First-principles data

r2SCAN+rVV10 predicts that a free-standing (110) slab of polar orthorhombic (Pca21) Hf₀.₅Zr₀.₅O₂ with 8 cation layers (+3% in-plane biaxial strain, no adsorbates, polar axis along [001], Hf and Zr on alternating planes) (remark: not checked against measurements; the k-mesh can miss a band edge) has an E_vac − E_VBM averaged over both surfaces of 6.12 eV, an electron affinity χ (two-surface average) of 1.94 eV and a calculated E_gap (counting any surface states) of 4.19 eV.
HSE06 on r2SCAN+rVV10 geometries predicts that an unsupported (100) nanosheet comprising 6 cationic layers of antipolar Pbca-ZrO₂ (Miller indices refer to a 10.1 × 5.3 × 5.1 Å cell, 1 O per 27 Å² cell on each surface replaced by 2 F each) (remark: this method missed its lab check; the k-mesh can miss a band edge) has a depth of the bulk valence band maximum below the average of the two surface vacuum levels of 9.85 eV.
one-shot HSE06 on r2SCAN+rVV10 orbitals and geometries gives a free-standing HfO₂ slab (parent phase: monoclinic P21/c, orientation: (110), cation layers: 8) (3 HCl adsorbed on each surface per 38 Å² cell) (remark: this method missed its lab check; some molecules are loosely bound and turn easily; sensitive to the arrangement of H; the k-mesh can miss a band edge) an IP (bulk VBM, higher-vacuum-level side) of 9.55 eV and an IP (bulk VBM, lower-vacuum-level side) of 9.51 eV.